Computed values

According to DFT-LDA, Sc4Ir2Pt (R-3m) has a volume of 17.8 Å³/atom.

At the r2SCAN+rVV10 level, Al₂GaScN₄ (#25) (remark: doubtful) shows a hole mass (harmonic mean over directions) of 0.890 m_e.

At the HSE06 hybrid DFT level, BeHg6Se5Te2 (R3m) shows a calculated band gap of 0.00 eV.

According to r2SCAN meta-GGA, Pt3Si2 (R-3m) (on the lattice of Co3Si2) has a lowest optical phonon at the zone centre (negative if imaginary) of -159.9 cm⁻¹.

At the DFT (PBEsol) level, Ta4W4TiRu (P-1) shows a formation energy of -0.12 eV/atom.

According to SOGGA, Zn2ScSn (P4/mmm) has an elastic Debye temperature of 369.0 K.

At the DFT (PBEsol) level, K2O (Pnma) shows a static dielectric constant of 12.0. In the lab, K2O (Fm-3m) shows a static permittivity of 16 (at 450 MHz).

At the r2SCAN meta-GGA level, RuIr₂Ba (#160) (lattice fixed to that of BaIr₂Ni) (remark: without LO-TO splitting) shows a highest zone-center phonon of 203 cm-1.

At the vdW-DF3-opt2 level, InGa₂NSb₂ (#8) shows a calculated band gap of 0.00 eV.

According to DFT (PBEsol), CrMgBa₂O₆ (#225) has a calculated smallest direct gap of 0.576 eV.

According to r2SCAN meta-GGA, CoSr₂BaSi₂O₈ (#164) has a lowest optical phonon at the zone centre (negative if imaginary) of 45.04 cm⁻¹.

At the r2SCAN meta-GGA level, ZnNaAsO₄ (#82) (+2% strain applied along the [100] axis) shows a lattice constant c of 7.502 Å, a density of 3.808 g/cm³, a mean distance to the nearest neighbour of 1.829 Å and a mean transverse strain of -1.185 %.

According to AM05, Hg₂Cd₂MgS₅ (#160) has a hole mass (harmonic mean over directions) of 0.207 m_e.

According to r2SCAN meta-GGA, Au2CdSiS4 (I-42m) has a highest zone-centre vibration of the computed cell of 481.3 cm⁻¹.

According to HSE06+D3(BJ), Pt₂HfTe₆ (#148) (remark: doubtful: it relaxed to a cell whose proportions differ from the given one's by over 8%) has a volume of 25.6 Å³/atom.

At the SCAN level, Cu₂MgSiSeTe₃ (#8) (remark: doubtful: it includes the strain energy of another functional's geometry) shows a formation energy of -0.36 eV/atom.

According to r2SCAN+D3(BJ)-ATM, LaNa₂CsCl₆ (#146) (remark: doubtful) has a hole mass (harmonic mean over directions) of 2.946 m_e.

At the Stillinger-Weber (force field) level, Cd2Hg2ZnS5 (Cm) shows a lowest optical phonon at the zone centre (negative if imaginary) of 59.91 cm⁻¹.

According to DFT (PBEsol), Sc4Te5Se (C2) has a transverse speed of sound in a polycrystal of 2.173 km/s and an elastic Debye temperature of 237.4 K.

According to r2SCAN meta-GGA, PbCd2Te3 (Imm2) has an electron effective mass of 0.28 m_e.

At the optB88-vdW level, Ga₂Ag₃Ca (#65) shows a density of states within about 0.2 eV of the Fermi level of 0.352 states/eV per atom.

At the r2SCAN meta-GGA level, ordered Sn₀.₂₅Si₀.₇₅ (#156) (-2% strain applied along the [0001] axis) shows a calculated smallest direct gap of 0.246 eV.

According to HSE06 hybrid DFT, V₂ZnO₆ (#5) has a volume of 13.6 Å³/atom.

According to DFT-LDA, CoFe₂ (#164) has a volume of 10.6 Å³/atom.